Within DFT (LDA), monoclinic Sn₃S₄Se₂ (C2/m) (-3% uniaxial deformation along [010]) is found to have an energy relative to the unstrained structure of 7.870 meV per atom and a uniaxial normal stress (compression negative) of -3.797 GPa. MoMn4 (I4/m) was studied in DFT-PBEsol, where its formation energy per atom equals 0.1 eV atom⁻¹. Within SevenNet-0 (machine-learned potential), tetragonal AlZrC₂ (P4/mmm) is found to have a lowest zone-center optical phonon frequency (negative if imaginary) of 197.4 cm^-1. monoclinic Co₆VMnSi₄ (C2/m) (same cell size and shape as MnVCo₆Ga₄) was studied in SevenNet-0 (machine-learned potential), where its lowest zone-center optical phonon frequency (negative if imaginary) equals -25.48 cm^-1. trigonal Zn₃S₂Se (P3m1) ((0001) biaxial strain, ε = +1.5%) was studied in DFT-PBEsol (remark: without LO-TO splitting), where its highest optical phonon frequency at Γ equals 327 cm^-1. Within DFT-HSE06, monoclinic Ge₆S₅Se (C2/m) (remark: doubtful: the gap is so narrow that the bands may be crossed or inverted) is found to have a theoretical VBM–CBM gap of 0.1 eV. monoclinic Bi₂OSe₂ (C2/m) was studied in r2SCAN+D3(BJ), where its lattice parameter a equals 11.41 Å, its b-axis length equals 4.194 Å, its cell parameter along the c axis equals 10.85 Å, its mass per unit volume equals 7.769 g/cm³, its ⟨dNN⟩ equals 2.476 Å and its β angle of the conventional unit cell equals 102.9 degrees. Within PET-OMat-S (machine-learned potential), orthorhombic NiIr₂La₂ (Immm) is found to have a volume per atom of 21 Å3/atom.